Relaxed structures from a DFT study of interstitial O near the interface of SiO2 on Si(111)

They can include metastable forms and reference structures, such as a clean host or a free molecule. Learned potentials proposed many of the starting structures, and made any amorphous part.

A periodic cell (H6O86Si182, charge -2), relaxed in r2SCAN:
274
Lattice="11.5491 0 0 0 13.3358 0 -0.2515 0.7446 30.4363" pbc="T T T"
Si 9.516 3.636 0.558
Si 7.591 0.213 0.653
Si 11.419 0.296 0.703
Si 0.006 6.914 0.733
Si 3.724 6.949 0.739
Si 1.828 10.293 0.721
Si 5.587 10.346 0.709
Si 9.568 10.276 0.675
Si 3.757 0.403 0.793
Si 1.923 3.466 0.752
Si 5.641 3.613 0.82
Si 7.59 6.866 0.842
Si 7.572 9.18 1.35
Si 7.619 2.476 1.389
Si 11.428 2.521 1.447
Si 1.827 12.536 1.445
Si 1.87 5.733 1.49
Si 9.585 5.82 1.477
Si 3.727 9.168 1.524
Si 11.47 9.15 1.49
Si 5.652 12.539 1.512
Si 9.521 12.486 1.482
Si 5.633 5.832 1.577
Si 3.79 2.514 1.761
Si 7.63 2.486 3.784
Si 11.454 2.507 3.825
Si 9.573 5.819 3.835
Si 7.605 9.172 3.753
Si 11.463 9.154 3.843
Si 1.833 12.511 3.819
Si 9.534 12.494 3.837
Si 1.858 5.789 3.853
Si 5.671 5.837 3.91
Si 3.758 9.166 3.869
Si 5.677 12.513 3.865
Si 3.774 2.501 4.05
Si 9.541 1.382 4.611
Si 7.632 4.711 4.59
Si 11.477 4.708 4.644
Si 1.839 8.027 4.61
Si 5.702 8.072 4.624
Si 9.524 8.055 4.592
Si 3.751 11.395 4.633
Si 7.609 11.375 4.602
Si 11.466 11.383 4.609
Si 1.81 1.373 4.662
Si 5.732 1.38 4.671
Si 3.77 4.734 4.721
Si 1.829 1.368 7.019
Si 5.726 1.373 7.016
Si 9.55 1.379 6.974
Si 3.785 4.727 7.047
Si 7.644 4.719 6.953
Si 11.487 4.713 6.993
Si 1.855 8.037 6.964
Si 5.715 8.067 6.981
Si 9.546 8.051 6.966
Si 3.768 11.388 6.995
Si 7.629 11.371 6.966
Si 11.471 11.381 6.97
Si 5.734 3.606 7.749
Si 9.557 3.603 7.745
Si 11.481 6.941 7.75
Si 1.841 10.255 7.744
Si 7.644 0.248 7.767
Si 3.78 0.272 7.78
Si 11.454 0.251 7.785
Si 1.859 3.599 7.775
Si 7.63 6.937 7.761
Si 3.79 6.954 7.766
Si 5.705 10.282 7.766
Si 9.554 10.269 7.762
Si 3.796 0.267 10.147
Si 1.886 3.6 10.119
Si 5.764 3.6 10.091
Si 9.579 3.604 10.094
Si -0.036 6.937 10.108
Si 3.81 6.936 10.111
Si 7.648 6.935 10.129
Si 1.851 10.242 10.097
Si 5.725 10.274 10.124
Si 9.573 10.269 10.131
Si -0.084 13.58 10.146
Si 7.651 13.579 10.12
Si -0.049 2.489 10.861
Si 3.839 2.518 10.868
Si 7.676 2.467 10.874
Si 1.895 5.821 10.892
Si 5.722 5.804 10.896
Si 9.592 5.829 10.869
Si -0.065 9.139 10.93
Si 3.792 9.156 10.868
Si 7.653 9.162 10.911
Si 1.859 12.456 10.87
Si 5.728 12.485 10.923
Si 9.543 12.475 10.967
Si -0.017 2.498 13.199
Si 3.876 2.54 13.214
Si 7.71 2.462 13.224
Si 9.62 5.83 13.216
Si 3.793 9.15 13.208
Si 1.853 12.435 13.215
Si 1.926 5.819 13.254
Si 5.726 5.789 13.257
Si -0.071 9.126 13.307
Si 7.663 9.164 13.276
Si 5.731 12.476 13.291
Si 9.525 12.487 13.35
Si 1.946 1.366 13.799
Si 7.705 4.693 13.923
Si 5.721 8.031 13.938
Si 5.772 1.39 14.01
Si -0.003 4.712 13.997
Si 1.9 8.034 14.038
Si 3.791 11.351 14.012
Si 9.643 1.407 14.082
Si 9.541 8.008 14.112
Si -0.094 11.36 14.056
Si 3.813 4.718 14.173
Si 7.604 11.344 14.198
Si 2.052 1.348 16.075
Si 7.76 4.652 16.241
Si 0.08 4.765 16.345
Si 5.686 7.965 16.256
Si 5.729 1.429 16.353
Si 9.923 1.534 16.446
Si 1.927 8.058 16.395
Si 3.76 11.337 16.36
Si 11.38 11.364 16.413
Si 9.502 7.948 16.506
Si 3.819 4.708 16.629
Si 7.471 11.214 16.623
Si 0.248 13.611 16.996
Si 3.856 13.581 17.023
Si 1.868 3.432 17.137
Si 1.782 10.293 17.084
O 8.822 0.628 17.244
Si 5.864 3.641 17.158
Si 9.73 3.758 17.217
Si 7.481 6.778 17.155
Si 0.007 6.969 17.158
Si 3.853 7.006 17.318
Si 5.516 10.056 17.265
Si 9.481 10.158 17.316
Si 7.303 13.435 17.371
H 3.787 13.637 18.502
O 0.633 13.728 18.614
O 1.548 2.965 18.714
O 6.954 6.46 18.724
O 1.689 10.33 18.726
O 6.21 3.852 18.775
O 9.801 3.963 18.872
O 4.125 7.395 18.936
O 5.235 9.798 18.901
O 9.54 9.895 18.967
O 6.995 13.621 18.981
Si 1.207 1.6 19.52
Si 0.177 6.872 19.489
Si 6.61 5.159 19.654
H 1.208 5.889 19.898
Si 4.523 8.687 19.867
O 10.257 6.34 20.038
O 0.592 8.334 20.124
Si 1.625 9.595 20.148
Si 9.571 4.867 20.203
O 8.011 11.598 20.192
Si 7.908 13.199 20.233
O 9.388 0.52 20.261
O 2.533 1.085 20.289
Si 8.917 10.289 20.402
O 7.976 4.902 20.488
O 3.135 9.177 20.545
O 0.073 1.871 20.639
O 5.341 5.349 20.664
O 7.977 9.166 21.084
O 5.509 8.456 21.162
O 1.141 10.705 21.218
Si 10.53 0.905 21.338
O 10.234 4.224 21.517
O 10.089 10.57 21.458
O 4.773 1.357 21.577
O 7.213 13.667 21.588
Si 3.17 1.446 21.712
O 11.245 12.889 21.866
Si -0.135 11.288 22.001
Si 6.688 9.133 22.065
O 2.725 2.947 22.151
Si 5.191 5.488 22.268
Si 5.995 0.823 22.478
O 9.939 1.811 22.557
O 1.377 6.81 22.574
O 6.289 10.613 22.605
O 6.628 6.089 22.681
O 3.925 6.401 22.745
Si 10.428 3.343 22.842
H 0.607 7.254 22.934
O 2.63 13.756 22.856
O 5.126 4.079 23.062
O 0.411 3.315 23.277
O 5.476 12.941 23.375
O 6.56 1.958 23.461
Si 1.98 3.354 23.538
O 7.055 8.401 23.488
O 0.022 10.893 23.548
Si 2.535 6.324 23.6
Si 6.009 11.526 23.908
Si 6.997 6.878 24.026
O 9.68 4.024 24.091
O 2.4 4.793 24.071
Si 5.973 3.268 24.17
Si 2.271 0.684 24.422
O 8.405 6.326 24.632
O 2.373 2.273 24.676
O 0.744 13.595 24.681
O 7.217 4.048 24.809
O 4.811 10.976 24.838
O 7.315 11.737 24.857
H 9.852 13.086 24.872
O 2.362 7.143 24.998
Si 0.707 10.584 24.963
O 2.291 10.856 24.961
Si 8.638 4.759 25.055
O 5.767 6.577 25.06
O 0.561 9.015 25.269
O 4.988 2.897 25.39
O 3.307 13.214 25.363
Si 3.541 11.628 25.604
Si 11.097 13.059 25.637
Si 1.46 7.94 26.08
O 0 11.545 26.054
Si 7.525 11.984 26.451
O 9.096 4.66 26.599
Si 5.721 6.267 26.658
O 7.501 13.556 26.821
O 8.932 11.314 26.893
O 10.936 13.972 26.946
Si 5.07 3.268 26.962
O 0.335 7.139 26.952
O 5.809 4.71 27.074
O 7.026 7.056 27.142
O 2.47 8.603 27.16
O 3.745 11.43 27.196
O 4.345 6.796 27.285
O 6.35 11.268 27.267
O 3.61 3.345 27.615
O 5.886 2.117 27.73
O 8.451 2.433 27.783
O 10.913 3.155 27.793
O 10.621 9.384 27.779
O 1.55 1.782 27.91
Si 9.402 3.721 27.89
Si 7.285 1.354 27.959
Si -0.049 1.665 28.047
Si 3.744 8.091 28.026
O 4.893 9.222 28.026
Si 5.012 10.831 28.021
O 9.455 7.064 28.074
Si 10.897 7.797 28.072
Si 9.305 10.289 28.091
O 8.061 9.254 28.24
Si 7.958 7.643 28.292
Si 2.66 2.644 28.712
O 9.2 4.45 29.321
O 7.314 0.728 29.44
O 11.066 1.088 29.486
O 0 7.625 29.527
O 3.334 7.709 29.523
O 9.464 11.123 29.456
O 5.061 11.359 29.528
O 3.489 1.583 29.62
O 1.941 3.818 29.584
O 7.256 7.233 29.666
H 1.59 10.999 29.663
H 5.217 4.376 29.774

A periodic cell (H6O86Si182, charge -2), relaxed in r2SCAN:
274
Lattice="11.5491 0 0 0 13.3358 0 -0.2515 0.7446 30.4363" pbc="T T T"
Si 7.582 0.209 0.647
Si 9.51 3.628 0.571
Si 11.408 0.287 0.695
Si 1.924 3.458 0.739
Si 0.003 6.907 0.741
Si 3.725 6.936 0.742
Si 1.817 10.281 0.719
Si 5.574 10.342 0.71
Si 9.556 10.266 0.682
Si 3.751 0.396 0.779
Si 5.638 3.603 0.819
Si 7.584 6.859 0.854
Si 7.612 2.466 1.395
Si 11.428 2.511 1.441
Si 7.558 9.172 1.355
Si 1.82 12.526 1.432
Si 1.867 5.721 1.491
Si 9.58 5.812 1.485
Si 11.46 9.141 1.495
Si 3.717 9.156 1.522
Si 5.644 12.533 1.511
Si 9.51 12.478 1.479
Si 5.629 5.819 1.587
Si 3.784 2.503 1.755
Si 7.619 2.466 3.787
Si 11.446 2.49 3.822
Si 9.562 5.801 3.843
Si 11.453 9.138 3.846
Si 7.592 9.156 3.758
Si 1.824 12.496 3.81
Si 9.523 12.478 3.834
Si 1.849 5.769 3.855
Si 5.66 5.816 3.92
Si 3.747 9.148 3.867
Si 5.667 12.497 3.864
Si 3.765 2.482 4.046
Si 9.533 1.363 4.609
Si 7.621 4.687 4.594
Si 11.468 4.689 4.648
Si 1.828 8.008 4.61
Si 9.513 8.038 4.594
Si 5.689 8.054 4.627
Si 3.739 11.378 4.629
Si 7.598 11.359 4.602
Si 11.456 11.368 4.605
Si 1.801 1.355 4.66
Si 5.72 1.361 4.673
Si 3.757 4.712 4.729
Si 1.817 1.344 7.018
Si 5.712 1.346 7.018
Si 9.539 1.354 6.973
Si 7.628 4.684 6.955
Si 11.473 4.687 6.999
Si 1.842 8.013 6.964
Si 5.701 8.042 6.984
Si 9.533 8.028 6.966
Si 7.617 11.348 6.966
Si 3.755 11.364 6.992
Si 11.461 11.358 6.965
Si 3.768 4.698 7.055
Si 7.616 6.903 7.748
Si 11.467 6.917 7.749
Si 1.828 10.232 7.742
Si 3.766 0.246 7.782
Si 7.631 0.223 7.77
Si 11.444 0.227 7.784
Si 1.84 3.57 7.788
Si 5.716 3.575 7.759
Si 9.545 3.573 7.75
Si 3.775 6.928 7.767
Si 9.544 10.247 7.759
Si 5.692 10.259 7.766
Si 1.859 3.563 10.137
Si 5.739 3.56 10.103
Si 9.563 3.566 10.101
Si -0.052 6.91 10.108
Si 3.792 6.905 10.111
Si 7.633 6.888 10.108
Si 1.837 10.215 10.097
Si 5.713 10.246 10.125
Si 9.563 10.242 10.128
Si 7.638 13.549 10.124
Si 11.454 13.549 10.144
Si 3.78 13.572 10.149
Si -0.075 2.446 10.888
Si 7.658 2.433 10.883
Si 3.811 2.48 10.889
Si 1.875 5.791 10.893
Si 5.704 5.769 10.887
Si 9.578 5.793 10.863
Si -0.078 9.113 10.934
Si 3.777 9.127 10.864
Si 7.644 9.111 10.875
Si 1.844 12.427 10.876
Si 5.713 12.459 10.93
Si 9.534 12.448 10.968
Si -0.059 2.44 13.234
Si 7.686 2.432 13.235
Si 3.839 2.494 13.242
Si 5.703 5.749 13.245
Si 9.609 5.788 13.209
Si 3.779 9.12 13.202
Si 7.661 9.083 13.227
Si 1.839 12.403 13.225
Si 1.898 5.786 13.253
Si -0.08 9.101 13.313
Si 5.72 12.449 13.299
Si 9.511 12.447 13.351
Si 1.909 1.322 13.851
Si 7.686 4.668 13.921
Si 5.707 7.99 13.911
Si 5.752 1.369 14.038
Si -0.025 4.664 14.002
Si 1.887 8.004 14.038
Si 3.781 11.32 14.013
Si 9.591 1.358 14.133
Si 9.544 7.958 14.108
Si -0.105 11.335 14.074
Si 7.594 11.251 14.119
Si 3.786 4.69 14.162
Si 1.954 1.281 16.14
Si 7.728 4.647 16.238
Si 5.686 7.941 16.224
Si 0.064 4.707 16.349
Si 5.698 1.481 16.385
Si 1.916 8.051 16.396
Si 3.775 11.316 16.36
Si 11.371 11.337 16.437
Si 9.689 1.513 16.528
Si 9.551 7.829 16.504
Si 7.575 10.974 16.499
Si 3.763 4.724 16.607
Si 1.85 3.398 17.14
Si 5.794 3.694 17.139
Si 7.479 6.771 17.141
Si 1.788 10.285 17.097
Si 3.846 13.55 17.052
Si 0.075 13.602 17.107
Si 9.692 3.751 17.227
Si 0.044 6.887 17.173
Si 5.536 10.03 17.238
O 7.757 12.444 17.168
Si 3.845 7.01 17.305
Si 9.553 10.005 17.279
Si 7.652 0.7 17.351
H 3.789 13.559 18.532
O 1.562 2.981 18.737
O 6.951 6.491 18.713
O 1.681 10.307 18.739
O 0.558 13.779 18.697
O 6.134 3.908 18.757
O 9.783 3.939 18.881
O 4.138 7.392 18.92
O 5.253 9.787 18.875
O 9.545 9.915 18.947
O 7.48 0.891 18.978
Si 0.192 6.812 19.509
Si 1.237 1.631 19.567
Si 6.581 5.194 19.639
H 1.215 5.829 19.934
Si 4.546 8.682 19.851
O 8.037 11.791 19.977
O 10.27 6.294 20.068
O 0.615 8.28 20.122
Si 9.54 4.838 20.213
Si 1.634 9.551 20.154
Si 8.071 13.387 20.214
O 2.587 1.1 20.29
Si 8.903 10.467 20.319
O 9.584 0.527 20.46
O 7.944 4.907 20.462
O 3.156 9.159 20.536
O 5.336 5.413 20.669
O 0.204 1.941 20.77
O 7.962 9.376 21.049
O 5.547 8.48 21.141
O 1.138 10.634 21.242
O 10.063 10.818 21.375
Si 10.724 0.935 21.508
O 10.135 4.16 21.539
O 7.235 13.698 21.535
O 4.809 1.395 21.576
Si 3.207 1.475 21.722
Si 6.698 9.213 22.041
Si -0.1 11.31 22.009
O -0.064 12.925 21.971
O 2.76 2.972 22.169
Si 5.223 5.549 22.273
Si 6.052 0.877 22.457
O 1.413 6.768 22.599
O 6.233 10.662 22.607
O 10.144 1.817 22.748
O 6.671 6.132 22.675
O 3.973 6.479 22.764
Si 10.485 3.406 22.906
O 2.675 13.791 22.875
H 0.609 7.144 22.962
O 5.157 4.133 23.055
O 0.478 3.589 23.258
O 6.642 2.035 23.4
O 7.118 8.455 23.439
O 5.542 13.024 23.399
O -0.029 10.832 23.542
Si 2.035 3.427 23.551
Si 2.595 6.351 23.631
Si 6.002 11.579 23.914
Si 7.037 6.942 24.008
Si 6.012 3.308 24.145
O 9.719 4.071 24.149
O 2.563 4.819 24.123
Si 2.261 0.718 24.428
O 8.432 6.379 24.64
O 2.321 2.309 24.683
O 0.739 13.607 24.673
O 7.233 4.104 24.809
O 4.787 11.046 24.83
O 2.266 10.902 24.947
O 7.314 11.729 24.866
H 9.841 13.103 24.856
O 5.8 6.661 25.044
O 2.375 7.178 25.016
Si 0.686 10.593 24.959
Si 8.651 4.812 25.079
O 5.019 2.874 25.343
O 0.561 9.031 25.299
O 3.283 13.258 25.393
Si 3.513 11.668 25.609
Si 11.083 13.079 25.624
O -0.025 11.562 26.04
Si 1.461 7.956 26.102
Si 7.518 11.99 26.458
O 9.085 4.698 26.629
Si 5.72 6.289 26.629
O 7.5 13.564 26.817
O 10.919 0.658 26.931
Si 5.06 3.265 26.916
O 8.921 11.316 26.904
O 5.765 4.723 27.013
O 0.335 7.143 26.962
O 7.037 7.026 27.159
O 2.46 8.619 27.191
O 3.724 11.439 27.196
O 4.347 6.825 27.255
O 6.334 11.287 27.273
O 3.597 3.318 27.57
O 5.888 2.136 27.707
O 8.449 2.445 27.773
O 10.907 3.169 27.801
O 10.615 9.386 27.787
Si 7.281 1.368 27.949
O 1.535 1.776 27.914
Si 9.395 3.735 27.9
Si -0.064 1.672 28.044
Si 3.748 8.099 28.032
O 4.888 9.237 28.034
Si 4.994 10.846 28.022
O 9.458 7.065 28.102
Si 10.898 7.8 28.085
Si 9.293 10.284 28.095
O 8.049 9.247 28.231
Si 7.957 7.635 28.304
Si 2.662 2.638 28.694
O 9.187 4.448 29.336
O 7.3 0.744 29.432
O 11.044 1.084 29.478
O 0.008 7.629 29.537
O 3.357 7.685 29.525
O 9.447 11.113 29.464
O 5.04 11.371 29.532
O 3.492 1.58 29.605
O 1.958 3.819 29.57
O 7.248 7.235 29.677
H 1.576 10.977 29.661
H 5.218 4.368 29.772

A periodic cell (H6O86Si182), relaxed in r2SCAN:
274
Lattice="11.5491 0 0 0 13.3358 0 -0.2515 0.7446 30.4363" pbc="T T T"
Si 7.607 0.176 0.644
Si 9.54 3.617 0.571
Si 11.432 0.271 0.698
Si 1.961 3.436 0.713
Si 0.036 6.888 0.721
Si 3.763 6.931 0.745
Si 9.582 10.247 0.65
Si 1.856 10.266 0.705
Si 5.618 10.322 0.675
Si 3.776 0.373 0.766
Si 5.677 3.589 0.799
Si 7.624 6.848 0.844
Si 7.593 9.158 1.349
Si 7.644 2.444 1.38
Si 11.462 2.5 1.43
Si 1.846 12.508 1.427
Si 1.902 5.704 1.468
Si 9.615 5.799 1.481
Si 11.491 9.127 1.465
Si 3.758 9.152 1.514
Si 5.667 12.508 1.499
Si 9.538 12.454 1.474
Si 5.668 5.806 1.57
Si 3.822 2.488 1.73
Si 7.617 9.149 3.75
Si 7.644 2.457 3.773
Si 11.475 2.485 3.809
Si 1.875 5.763 3.833
Si 9.59 5.791 3.833
Si 11.477 9.131 3.82
Si 1.848 12.487 3.802
Si 9.546 12.466 3.827
Si 5.69 5.811 3.9
Si 3.777 9.147 3.858
Si 5.687 12.486 3.853
Si 3.793 2.478 4.022
Si 1.828 1.354 4.648
Si 9.556 1.359 4.6
Si 7.644 4.683 4.588
Si 11.493 4.685 4.641
Si 1.85 8.005 4.597
Si 5.711 8.048 4.626
Si 9.536 8.029 4.581
Si 3.758 11.374 4.632
Si 7.616 11.353 4.6
Si 11.478 11.36 4.598
Si 5.741 1.355 4.664
Si 3.781 4.711 4.709
Si 7.644 4.692 6.948
Si 1.839 1.352 7.006
Si 5.728 1.352 7.008
Si 9.556 1.36 6.965
Si -0.056 4.692 6.989
Si 3.787 4.708 7.034
Si 1.854 8.017 6.955
Si 5.711 8.043 6.985
Si 9.546 8.023 6.95
Si 3.769 11.368 6.993
Si 7.628 11.352 6.963
Si 11.476 11.359 6.957
Si 9.557 3.586 7.75
Si 1.837 10.238 7.749
Si 9.554 10.24 7.744
Si 7.643 0.232 7.767
Si 11.461 0.235 7.777
Si 3.78 0.254 7.785
Si 1.862 3.582 7.778
Si 5.726 3.587 7.754
Si 3.779 6.934 7.778
Si 7.625 6.913 7.761
Si 11.477 6.921 7.751
Si 5.7 10.262 7.775
Si 1.875 3.591 10.122
Si 5.735 3.588 10.096
Si 9.563 3.595 10.1
Si -0.061 6.922 10.112
Si 3.776 6.923 10.13
Si 7.625 6.911 10.129
Si 1.831 10.233 10.106
Si 9.561 10.236 10.104
Si 5.703 10.262 10.136
Si 7.638 13.572 10.119
Si 11.462 13.572 10.135
Si 3.781 0.257 10.153
Si -0.061 2.483 10.86
Si 3.815 2.504 10.901
Si 7.648 2.464 10.879
Si 1.853 5.807 10.928
Si 5.69 5.795 10.914
Si 9.566 5.82 10.894
Si -0.086 9.125 10.946
Si 3.763 9.147 10.891
Si 7.635 9.145 10.9
Si 1.842 12.448 10.89
Si 9.535 12.441 10.92
Si 5.712 12.481 10.938
Si -0.042 2.497 13.19
Si 7.673 2.471 13.223
Si 9.585 5.82 13.245
Si 3.748 9.146 13.235
Si 1.835 12.44 13.241
Si 3.843 2.53 13.254
Si 1.841 5.797 13.295
Si 5.682 5.776 13.276
Si -0.094 9.117 13.328
Si 7.645 9.131 13.264
Si 9.524 12.442 13.279
Si 5.699 12.502 13.308
Si 1.906 1.367 13.855
Si 5.688 8.034 13.939
Si 9.611 1.356 13.96
Si 7.667 4.7 13.966
Si 3.775 11.355 14.038
Si 5.754 1.412 14.075
Si -0.082 4.681 14.098
Si 1.857 8.017 14.089
Si -0.113 11.35 14.078
Si 7.591 11.349 14.14
Si 3.744 4.726 14.182
Si 9.517 8.006 14.154
Si 1.982 1.366 16.141
Si 5.664 8.017 16.25
Si 9.779 1.387 16.263
Si 7.668 4.674 16.278
Si 5.758 1.499 16.429
Si 3.728 11.389 16.385
Si 11.383 11.356 16.442
Si 11.326 4.64 16.459
Si 1.826 8.042 16.453
Si 7.527 11.053 16.501
Si 3.657 4.764 16.615
Si 9.462 7.946 16.559
Si 0.127 13.609 17.023
Si 5.695 3.759 17.135
Si 1.776 10.285 17.121
Si 3.863 13.628 17.078
Si 1.712 3.477 17.165
Si 7.426 6.813 17.183
Si -0.07 6.889 17.242
Si 3.802 7.064 17.323
Si 5.499 10.143 17.292
Si 9.511 10.182 17.373
Si 7.837 1.128 17.473
Si 9.349 3.514 17.527
O 8.286 2.444 18.371
O 0.48 0.471 18.625
O 7.606 13.244 18.551
H 3.765 13.64 18.556
O 1.503 2.997 18.749
O 5.979 4.007 18.747
O 6.885 6.545 18.741
O 1.714 10.382 18.754
O 9.938 4.228 18.927
O 4.114 7.436 18.926
O 5.257 9.82 18.902
O 9.471 10.03 19.015
Si 1.121 1.641 19.548
Si 0.112 6.914 19.596
Si 6.516 5.232 19.661
Si 4.545 8.702 19.882
H 1.142 5.929 20.003
O 0.589 8.401 20.112
Si 8.019 13.147 20.109
O 10.205 6.467 20.238
Si 1.65 9.633 20.18
O 2.426 1.054 20.297
Si 9.517 4.974 20.299
O 9.527 13.655 20.319
O 7.903 4.938 20.437
Si 8.907 10.328 20.508
O 7.899 11.587 20.464
O 3.164 9.205 20.554
O 0.012 1.928 20.683
O 5.283 5.418 20.71
O 7.08 0.684 21.05
O 5.557 8.448 21.141
O 8.05 9.125 21.153
O 1.188 10.741 21.254
Si 10.561 0.886 21.412
O 4.686 1.447 21.495
O 10.137 10.649 21.477
O 10.089 4.274 21.626
Si 3.098 1.487 21.692
O -0.182 12.94 21.98
O 2.642 2.995 22.082
Si 6.724 9.097 22.091
Si -0.077 11.328 22.053
Si 6.03 0.954 22.218
Si 5.16 5.52 22.316
O 9.856 1.787 22.568
O 1.43 7.127 22.6
O 6.303 10.563 22.618
O 6.631 6.05 22.711
O 3.931 6.482 22.784
Si 10.351 3.316 22.882
O 2.642 13.82 22.889
H 0.66 7.538 22.997
O 5.031 4.123 23.129
O 5.727 12.994 23.101
O 6.609 2.066 23.227
O 0.348 3.244 23.246
Si 1.911 3.416 23.471
O 7.076 8.364 23.509
Si 2.518 6.442 23.589
O 0.06 10.891 23.587
Si 6.092 11.613 23.818
O 2.228 4.902 23.925
Si 7.011 6.847 24.049
Si 5.976 3.248 24.11
O 9.679 3.94 24.199
Si 2.281 0.797 24.447
O 2.382 2.397 24.642
O 8.415 6.29 24.66
O 0.764 13.695 24.736
O 7.194 4.035 24.794
O 4.853 11.206 24.76
O 7.378 11.79 24.805
H 9.893 13.064 24.847
Si 0.773 10.627 24.996
O 2.349 10.94 24.962
Si 8.615 4.723 25.092
O 5.771 6.577 25.078
O 2.409 7.152 25.051
O 5.069 2.728 25.343
O 0.634 9.06 25.313
O 3.319 13.341 25.402
Si 3.584 11.752 25.587
Si 11.117 13.088 25.643
Si 1.498 7.955 26.113
O 0.065 11.593 26.082
Si 7.573 11.982 26.406
O 9.035 4.631 26.649
Si 5.713 6.214 26.659
O 7.553 13.544 26.819
Si 5.08 3.172 26.901
O 8.969 11.289 26.857
O 5.755 4.643 27.013
O 0.359 7.139 26.951
O 10.874 13.986 26.954
O 7.04 6.945 27.178
O 2.491 8.608 27.213
O 6.402 11.248 27.214
O 3.812 11.476 27.168
O 4.363 6.772 27.316
O 3.608 3.235 27.538
O 5.907 2.075 27.74
O 10.917 3.161 27.831
O 10.641 9.369 27.791
O 1.528 1.733 27.915
O 8.471 2.401 27.879
Si 9.398 3.707 27.924
Si 7.305 1.316 27.97
Si -0.073 1.654 28.05
Si 3.787 8.089 28.031
O 4.929 9.224 27.993
Si 5.063 10.832 27.975
O 9.483 7.038 28.077
Si 10.917 7.781 28.066
Si 9.307 10.26 28.057
O 8.068 9.214 28.182
Si 7.979 7.603 28.276
Si 2.671 2.588 28.67
O 9.21 4.458 29.35
O 9.437 11.088 29.437
O 7.308 13.997 29.446
O 11.055 1.064 29.493
O 0.024 7.598 29.524
O 3.401 7.718 29.541
O 5.125 11.339 29.499
O 3.5 1.537 29.597
O 1.992 3.784 29.554
H 1.628 10.969 29.649
O 7.297 7.231 29.676
H 5.261 4.356 29.753
